C4H7BrINS2 in #9, 12 GPa by r2SCAN+D3(BJ) => d_max from H to its first coordination shell 1.091 Å, relative change in volume ΔV/V_0 -27.48 %
C7H3IN4 in #4, 3 GPa by r2SCAN+D3(BJ) => d_max from H to its first coordination shell 1.079 Å, relative change in volume ΔV/V_0 -13.62 %